First-principles data

(101) ordered AuGa₀.₅Al₀.₅S₂ surface (I-4)
functional: DFT-r2SCAN
remark: perhaps lowered by a distortion
surface energy γ: 0.17 J/m2

Sb₂(SO₃)₂(SO₄) (C2/c), (110) face
functional: DFT-r2SCAN
surface energy γ: 0.26 J/m2